First-principles data

| Compound | Symmetry | System | Theory | Remark | Work function φ [eV] |
|---|---|---|---|---|---|
| PdIn | - | (001) film, about 10 Å thick, with Cd for the outermost In | PBEsol | - | 4.51 |
| FePd4Pt4 | I4/mmm, no. 139 | (110)-oriented surface, 17.4 Å film | PBEsol | - | 5.24 |
| Sr3IrN3 | P63/m | (0001) surface, 5.2 Å film | r2SCAN+D3(BJ) | - | 2.67 |
| Pt4RhV5 | P4/mmm, no. 123 | (101)-oriented surface, 10.6 Å film | SOGGA | - | 4.49 |
| Ir8Pt | I4/mmm, no. 139 | (101)-oriented surface, 13.9 Å film | PBEsol | - | 5.37 |
| β-MoNi4 | - | (100)-oriented surface, 11.3 Å film | PBEsol | - | 4.86 |
| ZnSnSbBi | R3m | (11-20) surface, 9.1 Å film | r2SCAN+SOC | - | 4.33 |
| CuGa3Ir4 | I4/mmm, no. 139 | (100)-oriented surface, 4.2 Å film | PBEsol | - | 5.06 |
| Mo2Se3Te | - | I substituting for Se (site 2 of 3) in a sheet, 1 in 18 | r2SCAN | doubtful | 4.28 |
| Al3Ti2Zn | Cmmm, no. 65 | (100)-oriented surface, 5.8 Å film | PBEsol | - | 4.16 |
| CaCu2Mg5 | Immm, no. 71 | (010)-oriented surface, 12.3 Å film | r2SCAN+rVV10 | - | 3.44 |
| Au3InSn | Pmmn, no. 59 | (001)-oriented surface, 9.8 Å film | GAM | - | 4.20 |